PBE run on delafossite PdCoO2 (R-3m), (11-20) surface, 4.2 Å film (remark: doubtful: it includes the strain energy of another functional's geometry) finished: surface energy σ = 1.5 J/m^2
PBE run on (001) WAl12 surface (Im-3), 3.8 Å thick (remark: doubtful: it includes the strain energy of another functional's geometry) finished: surface energy σ = 1.2 J/m^2